[r2SCAN+rVV10] otherwise bare GaSb(110), reaction PH3(g) + Cl* → PH2* + HCl(g) (exchange with a surface group; the molecule's H atom bonds to the surface group's Cl atom, and the rest of the molecule stays on the surface) at a surface Ga atom, a neighbouring Sb bears H, 1.58 nm² cell (remark: the saddle may be that of another motion): Bader charge of the reacting Ga atom at the transition state = 0.44 e, Bader charge of the reacting Cl atom at the transition state = -0.36 e, Bader charge of the reacting P atom at the transition state = 0.70 e, Bader charge of the reacting H atom at the transition state = 0.34 e